First-principles data

With DFT (PBEsol), we obtain for SnMoNi6 in Pmm2 (1 + 1 superlattice) an average distance between Sn and its 12 nearest neighbours of 2.590 Å.